We ran r²SCAN with spin-orbit coupling on Y2SiCl2 (#166) (temperature: 600, doping: 20) and found that its conductivity mass with 10²⁰ electrons per cm³ at 600 K is 0.36 mₑ, its peak power factor with electrons at 600 K for 10 fs is 52.3 μW/(cm K²), its peak power factor with electrons at 600 K for 10 fs along the best axis is 78.4 μW/(cm K²), its conductivity mass with 10²⁰ holes per cm³ at 600 K is 1.12 mₑ, its peak power factor with holes at 600 K for 10 fs is 25.7 μW/(cm K²) and its peak power factor with holes at 600 K for 10 fs along the best axis is 38.6 μW/(cm K²).
When RbMoAsO6 (#46) is calculated with r²SCAN with independent particles and HSE06's gap, at 589 nm, the birefringence at 589 nm, if that lies below the direct gap is 0.099 and the refractive index at 589 nm, if that lies below the direct gap is 2.23.